ilmenite-type lithium niobate, under biaxial strain of +2.4% in the (0001) plane
functional: DFT (PBE)
elastic strain energy: 10.86 meV per atom
average in-plane stress (tensile positive): 6.308 GPa

Mo<sub>3</sub>WSSe<sub>7</sub>, nanosheet, +2% in-plane biaxial strain
functional: Stillinger-Weber (force field)
elastic strain energy: 10.20 meV per atom
mean normal membrane stress (tension positive): 2.515 N/m

WZr<sub>2</sub>Hf<sub>2</sub>C<sub>5</sub> in R-3m, #166, under biaxial strain of -0.5% in the (0001) plane
functional: PET-OMAD-S (machine-learned potential)
elastic strain energy: 0.925 meV per atom
average in-plane stress (tensile positive): -2.509 GPa

AlGaSb<sub>2</sub> in P-4m2, #115, [110] axis strained uniaxially by +1%
functional: DFT (PBE)
elastic strain energy: 0.511 meV per atom
uniaxial stress (tension positive): 0.552 GPa

Pb<sub>2</sub>SSe in R-3m, #166, (0001) plane strained biaxially by +4.5%, remaining dimensions unchanged
functional: DFT (PBEsol)
elastic strain energy: 38.63 meV per atom
average in-plane stress (tensile positive): 4.688 GPa

GaAlO3 in R-3, +0.75% biaxial strain in the (0001) plane
functional: DFT (PBE)
elastic strain energy: 1.435 meV per atom
average in-plane stress (tensile positive): 3.548 GPa

CrMo<sub>2</sub>Hf<sub>3</sub>N<sub>6</sub> in P3m1, #156, [11-20] axis strained uniaxially by +1%
functional: SevenNet-l3i5 (machine-learned potential)
remark: not the ground state
elastic strain energy: 0.845 meV per atom
uniaxial stress (tension positive): 2.487 GPa

InGaAsP in Cm, -3% biaxial strain in the (010) plane
functional: PET-OMat-S (machine-learned potential)
elastic strain energy: 17.60 meV per atom
average in-plane stress (tensile positive): -3.835 GPa